First-principles data

* wurtzite GaN in P63mc, F on N's site next to Sc on Ga's site, net spin 1 μB at charge +1 and 0 μB at charge 0: DFT (r2SCAN) (remark: one charge is never the lowest (negative U); it has rearranged away from the named sites; such barriers missed their lab check, and real ones can be far lower) classical activation energy for electron capture at charge +1, from the CC diagram 0.06 eV, electron capture barrier from Marcus theory (initial charge state +1) 0.07 eV, classical hole capture barrier at charge 0 from the configuration coordinate diagram 0.10 eV, Marcus barrier height for hole trapping at the defect with charge 0 0.16 eV